DFT results

trigonal Ge₃Si₂C [No. 156], As substitutional on Ge (next to 3 Ge and 1 Si), site fraction 1/12 | PET-OMAD-S (machine-learned potential) | ΔE_sub 0.08 eV
InGaTe2 [R-3m], Pd substituting for In, 1 in 7 | optB88-vdW (remark: doubtful: it includes the strain energy of another functional's geometry) | ΔE_sub 0.20 eV
trigonal TaMoS₂Se₂ [No. 156], Te substitutional on Se (next to 3 Mo), site fraction 1/8 | PBE+D3(BJ) | ΔE_sub 0.58 eV
Si5C2Ge3 [C2], Sn substituting for Ge (site 1 of 2), 1 in 9 | RPBE (remark: doubtful: it includes the strain energy of another functional's geometry) | ΔE_sub 0.46 eV
ordered InTe₀.₅Se₀.₅, As substitutional on Te in a sheet, site fraction 1/9 | PBEsol (remark: doubtful) | ΔE_sub 1.22 eV
W3MoS8 [Pmm2], Br substituting for S (site 1 of 4), 1 in 16 | SevenNet-l3i5+D3(BJ) (machine-learned potential) | ΔE_sub 0.84 eV
tetragonal ZrSiTe [No. 129], P substitutional on Te, site fraction 1/16 | LDA (remark: doubtful: it includes the strain energy of another functional's geometry) | ΔE_sub 0.24 eV
HfTeSe [P3m1], Cl substituting for Se, 1 in 9 | PET-MAD-S 1.6 (machine-learned potential) (remark: doubtful: it includes the strain energy of another functional's geometry) | ΔE_sub -0.40 eV